compound	symmetry	system	method	remark	result
(101̄7)-oriented HfZn surface	R3̄m	-	DFT (r2SCAN)	-	γ_surf 1.92 J m⁻²
GdIn₆GaSe₂₀	P2₁	-	DFT (r2SCAN)	the magnetic order is undecided	largest site-resolved magnetic moment 6.98 μ_B; saturation magnetisation μ_0M_s 0.10 T; energy gain of the FM state over the most stable alternative spin configuration 0.0 meV per magnetic atom
(001)-oriented Ti₂ZnSb₃ surface	P4̄m2	slab: large	BEEF-vdW, on RPBE's structures	-	energy of adsorption Ead of hydrogen at the BEEF-vdW level 0.15 eV; BEEF-vdW-computed energy of adsorption for CH₃ 0.66 eV; BEEF-vdW adsorption energy difference E_ads(H) − E_ads(CH₃) -0.51 eV
PrAl2Si2	P-3m1	-	DFT (r2SCAN)	-	bulk modulus B0 80 GPa